HfCoNiSi2 (space group I-4m2); DFT (PBEsol); average DOS within approximately ±0.2 eV of the Fermi level 0.692 states/eV per atom; near-E_F spin polarization 5.24 %; largest atomic spin magnetic moment 0.289 μB
FePd3Cu3Al (space group P-4m2), ε_biax = +1.6% in the (001) plane; DFT (PBEsol); average DOS within approximately ±0.2 eV of the Fermi level 0.656 states/eV per atom; near-E_F spin polarization -63.15 %; largest atomic spin magnetic moment 3.104 μB; E(ε) − E(0) 3.994 meV/atom; ⟨σ_∥⟩ (tension positive) 2.906 GPa
infinite-layer SrCuO2 (space group P4/mmm); SevenNet-l3i5 (machine-learned potential); average volume per atom 13.6 Å3/atom
IrCoNiAl3 (space group P4mm); DFT (PBEsol); formation enthalpy -0.74 eV/atom
In2GaAlP4 (space group P3m1), P3m1-ordered, unlike-pair fraction 20%; HSE06@PBE; calculated energy gap 1.40 eV; vs lab value: Al0.25Ga0.25In0.5P (alloy, F-43m): band gap = 2.25 eV (disordered alloy, at direct-indirect crossover composition)
NaCrP2S7 (space group C2); rSCAN; net magnetic moment μ 0.27 Bohr magnetons per atom
BaCaLuAsO6 (space group F-43m); DFT (PBE); average volume per atom 13.2 Å3/atom
2H-copper indium oxide, ε_biax = -3% in the (0001) plane; DFT (PBEsol); calculated direct gap E_g,dir 0.758 eV
AlBN2 (space group R3m), +1% biaxial strain in the (0001) plane; DFT (PBE) (remark: without LO-TO splitting); highest Γ-point phonon frequency 1005 cm-1
HfPtS2Se2 (space group Pm), -1% uniaxial strain parallel to [010]; DFT-LDA; calculated energy gap 0.30 eV
ScGaAlN3 (space group I4mm), -3% biaxial strain in the (001) plane; DFT (PBEsol); harmonic mean of the directional hole effective masses 0.260 mₑ; E(ε) − E(0) 22.50 meV/atom; ⟨σ_∥⟩ (tension positive) -12.81 GPa
Na2S (space group P42/mnm); r2SCAN+D3(BJ) (remark: doubtful); ρ 1.634 g/cm³; vs lab value: Na2S (Fm-3m): density = 1.856 g/cm³ (293 K)